## Pb2ZrSnO6 (P4/mmm)
TASK results
remark: doubtful
directionally averaged hole effective mass (harmonic mean): 1.634 m₀

## monoclinic tetracyanoethylene (P2₁/c, No. 14)
MVS results
remark: doubtful
directionally averaged hole effective mass (harmonic mean): 2.082 m₀

## double perovskite Cs2NaScCl6 (Fm-3m)
PBEsol+U+D3(BJ) results
remark: doubtful
directionally averaged hole effective mass (harmonic mean): 1.531 m₀

## SnGeO4 (Cmmm), +1.2% biaxial strain in the (100) plane
TPSS results
directionally averaged hole effective mass (harmonic mean): 1.420 m₀
elastic strain energy: 2.601 meV per atom
mean in-plane stress σ_∥ (positive = tensile): 5.624 GPa

## triclinic C₃Se₈ (P-1, No. 2), pressurized to 1 GPa
r²SCAN+D3(BJ) results
directionally averaged hole effective mass (harmonic mean): 0.867 m₀

## rhombohedral Cd₆MgS₇ (R3m, No. 160), under biaxial strain of +0.75% in the (0001) plane
GGA-PBEsol results
directionally averaged hole effective mass (harmonic mean): 0.396 m₀
elastic strain energy: 0.660 meV per atom
mean in-plane stress σ_∥ (positive = tensile): 0.719 GPa

## trigonal Nb₂Mg₄O₉ (P321, No. 150), P321 atomic arrangement with 50% mixed pairs
r²SCAN results
directionally averaged hole effective mass (harmonic mean): 1.625 m₀
energy per atom referenced to the P-3c1 atomic arrangement: 148.3 meV per atom

## rhombohedral HgRb₂Cs₂Sb₂ (R-3m, No. 166)
DFT-LDA results
directionally averaged hole effective mass (harmonic mean): 0.941 m₀
shear modulus (VRH average): 5.23 GPa
E_VRH: 14.17 GPa
C11: 23.90 GPa
C12: 10.61 GPa

## orthorhombic BiScO₄ (Cmmm, No. 65), pressurized to 6 GPa
r²SCAN results
directionally averaged hole effective mass (harmonic mean): 1.592 m₀

## monoclinic Li₄Y₄Se₃STe₄ (Pm, No. 6)
SG4 results
directionally averaged hole effective mass (harmonic mean): 0.512 m₀

## monoclinic C₂₀H₈S₂ (P2₁/c, No. 14)
SCC-DFTB+LJ (tight binding) results
remark: doubtful
directionally averaged hole effective mass (harmonic mean): 8.146 m₀

## rhombohedral Rb₃SbF₆ (R3, No. 146), under biaxial strain of +2% in the (0001) plane
HSE results
remark: doubtful
directionally averaged hole effective mass (harmonic mean): 6.464 m₀

## monoclinic Hf₂Te₃SeCl₄ (Cm, No. 8)
r²SCAN+D3(BJ) results
directionally averaged hole effective mass (harmonic mean): 0.680 m₀

## rhombohedral CuScS₂ (R-3m, No. 166)
r²SCAN results
directionally averaged hole effective mass (harmonic mean): 0.497 m₀

## triclinic AuAgLa₂O₄ (P-1, No. 2), under uniaxial strain of +1% in the [010] direction
r²SCAN results
remark: doubtful
directionally averaged hole effective mass (harmonic mean): 0.853 m₀

## LaSnO2Br (I4mm)
r²SCAN results
directionally averaged hole effective mass (harmonic mean): 1.519 m₀
shear modulus (VRH average): 24.72 GPa
E_VRH: 58.18 GPa
C11: 109.3 GPa
C12: 51.06 GPa

## orthorhombic tungsten trisulfide (Pbcn, No. 60), pressurized to 0.5 GPa
r²SCAN+D3(BJ) results
directionally averaged hole effective mass (harmonic mean): 1.920 m₀

## monoclinic C₇H₃IN₄ (P2₁, No. 4), pressurized to 1.5 GPa
r²SCAN+D3(BJ) results
directionally averaged hole effective mass (harmonic mean): 1.560 m₀

## trigonal CsGeO₆Cl (P312, No. 149), under uniaxial strain of +0.8% in the [11-20] direction
GGA-PBEsol results
remark: doubtful
directionally averaged hole effective mass (harmonic mean): 5.366 m₀

## pyrite-type platinum pernitride
N12 results
directionally averaged hole effective mass (harmonic mean): 0.265 m₀

## tetragonal Sc₂Sr₂O₅ (P4/mmm, No. 123)
v2-sregTM results
remark: doubtful
directionally averaged hole effective mass (harmonic mean): 1.175 m₀

## rhombohedral CaSrCsO₆Cl (R3, No. 146)
GGA-PBEsol results
remark: doubtful
directionally averaged hole effective mass (harmonic mean): 4.414 m₀

## orthorhombic Al₆AsSb₅ (Pmm2, No. 25)
DFT-LDA results
directionally averaged hole effective mass (harmonic mean): 0.284 m₀

## XeF2 (I4/mmm), +1.5% uniaxial strain along [001], other dimensions held
r²SCAN+D3(BJ) results
directionally averaged hole effective mass (harmonic mean): 1.559 m₀

## hexagonal ordered GaTe₀.₅Se₀.₅ (P-6m2, No. 187)
SCAN+rVV10 results
directionally averaged hole effective mass (harmonic mean): 0.264 m₀
energy per atom referenced to the P63mc atomic arrangement: 0.677 meV per atom

## monoclinic SnH₂F₂ (C2/c, No. 15), pressurized to 2 GPa
r²SCAN+D3(BJ) results
remark: doubtful
directionally averaged hole effective mass (harmonic mean): 0.761 m₀

## monoclinic C₈H₁₈As₂O₄ (C2/m, No. 12)
rVV10 results
remark: doubtful
directionally averaged hole effective mass (harmonic mean): 3.557 m₀

## Y5Ga3N8 (C222), on the lattice of Sc5Ga3N8
r²SCAN results
remark: doubtful
directionally averaged hole effective mass (harmonic mean): 0.505 m₀

## CdI2-type silicon disulfide, shear strain of +4.5% between the [0001] and [11-20] directions
r²SCAN+D3(BJ) results
remark: doubtful
directionally averaged hole effective mass (harmonic mean): 0.588 m₀

## andalusite (Al₂SiO₅), shear strain of +1.8% between the [100] and [001] directions
r²SCAN results
directionally averaged hole effective mass (harmonic mean): 3.212 m₀
elastic strain energy: 0.918 meV per atom
τ: 1.522 GPa

## monoclinic Au₂AgK₂FrAs₂ (C2/m, No. 12)
r²SCAN results
directionally averaged hole effective mass (harmonic mean): 0.364 m₀
median optical transition energy: 3.496 eV

## monoclinic CdI₃ (C2, No. 5)
DFT-LDA results
remark: doubtful: it relaxed to a cell whose proportions differ from the given one's by over 8%
directionally averaged hole effective mass (harmonic mean): 1.007 m₀